Simulation summary

Q: What does PBE give for a two-dimensional (2D) nanosheet of GeNBr (cell parameters taken from TiNBr)?
A: The ionization potential is 6.7 eV.

Q: What does PBE give for a sheet of MoSTe (+3% biaxial strain in its plane) (remark: doubtful)?
A: The ionization potential is 4.3 eV.

Q: What does HSE06 give for a sheet of GaSe (on the lattice of GaTe)?
A: The ionization potential is 6.2 eV.

Task: estimate the HSE06@PBE result for a two-dimensional (2D) nanosheet of SnS2 (-1.6% uniaxial strain along the shortest lattice vector).
Answer: ionization potential 7.3 eV

Task: estimate the PBE result for a sheet of In3GaSe3S.
Answer: ionization potential 6.0 eV

Q: What does PBE0@PBE give for a sheet of PtPdS4 (+3% biaxial strain in its plane)?
A: The ionization potential is 7.1 eV.

Task: estimate the HSE06@PBE result for a two-dimensional (2D) nanosheet of Bi2SeTe2 (in-plane uniaxial ε = +2%, ⊥ shortest lattice translation) (remark: doubtful).
Answer: ionization potential 6.2 eV

Q: What does LDA give for a sheet of Ge2SeTe (-1% uniaxial strain in its plane, at right angles to a shortest lattice vector)?
A: The ionization potential is 4.5 eV.

Q: What does PBEsol give for a two-dimensional (2D) nanosheet of PdPtSe2S2 (+2.25% uniaxial strain along the shortest lattice vector, other dimensions fixed)?
A: The ionization potential is 5.4 eV.

Q: What does HSE06@PBE give for a two-dimensional (2D) nanosheet of GaTe (in-plane uniaxial ε = +6%, ⊥ shortest lattice translation) (remark: doubtful: the step to a band edge, which was taken from another method's bands, may not hold here)?
A: The ionization potential is 5.6 eV.

Task: estimate the LDA result for a two-dimensional (2D) nanosheet of SnSSe (remark: doubtful).
Answer: ionization potential 6.4 eV

Task: estimate the PBE result for a two-dimensional (2D) nanosheet of GeTe.
Answer: ionization potential 4.2 eV

Q: What does HSE06 give for a sheet of YTeI (remark: doubtful)?
A: The ionization potential is 6.7 eV.

Q: What does PBEsol give for a two-dimensional (2D) nanosheet of Ti4SeS7 (+1.5% uniaxial strain along the shortest lattice vector) (remark: doubtful: the cells may differ in a second way, such as a distortion that only some of them made, so their differences needn't come from the stated change)?
A: The ionization potential is 5.7 eV.

Task: estimate the LDA result for a two-dimensional (2D) nanosheet of GeSb2Se2Te2 (remark: doubtful).
Answer: ionization potential 5.3 eV

Q: What does PBEsol give for a two-dimensional (2D) nanosheet of GaS?
A: The ionization potential is 6.3 eV.

Task: estimate the RPBE result for a two-dimensional (2D) nanosheet of SnPtS2Se2 (remark: doubtful).
Answer: ionization potential 5.8 eV

Q: What does HSE06@PBE give for a two-dimensional (2D) nanosheet of Bi2Te3 (strained +1% along both in-plane axes)?
A: The ionization potential is 5.7 eV.

Task: estimate the PBEsol result for a sheet of SnZr2S6.
Answer: ionization potential 6.6 eV

Task: estimate the HSE06@PBE result for a two-dimensional (2D) nanosheet of GeBi2Te4 (strained +3% along both in-plane axes) (remark: doubtful).
Answer: ionization potential 5.0 eV

Q: What does PBE give for a two-dimensional (2D) nanosheet of Bi3In2GaSe6Te3 (remark: doubtful)?
A: The ionization potential is 4.9 eV.

Q: What does HSEsol give for a two-dimensional (2D) nanosheet of Cu2WS2Se2 (strained +1.6% along both in-plane axes) (remark: doubtful: the step to a band edge, which was taken from another method's bands, may not hold here)?
A: The ionization potential is 6.4 eV.

Task: estimate the PBEsol result for a sheet of PbSe.
Answer: ionization potential 4.4 eV

Q: What does PBEsol give for a two-dimensional (2D) nanosheet of Mo2SeTe3 (-0.5% uniaxial strain along the shortest lattice vector) (remark: doubtful)?
A: The ionization potential is 5.1 eV.

Q: What does revPBE+SOC give for a sheet of WMoS4 (+1.5% uniaxial strain in its plane, at right angles to a shortest lattice vector, other dimensions held)?
A: The ionization potential is 5.7 eV.

Q: What does HSEsol give for a sheet of SnGeTe2 (remark: doubtful)?
A: The ionization potential is 4.1 eV.

Task: estimate the LDA result for a two-dimensional (2D) nanosheet of CdCl2 (in-plane uniaxial ε = +1%, ⊥ shortest lattice translation).
Answer: ionization potential 8.1 eV

Task: estimate the PBE result for a sheet of SnSe2 (+1.5% biaxial strain in its plane).
Answer: ionization potential 6.2 eV

Task: estimate the SCAN result for a sheet of WSe2.
Answer: ionization potential 5.3 eV

Task: estimate the HSE06+D3(BJ) result for a sheet of GeSnS4.
Answer: ionization potential 7.1 eV

Q: What does HSE06@PBE give for a sheet of MgCl2 (on the lattice of MgBr2)?
A: The ionization potential is 9.2 eV.

Task: estimate the LDA result for a two-dimensional (2D) nanosheet of TiSSe (cell parameters taken from SnSSe) (remark: doubtful).
Answer: ionization potential 6.0 eV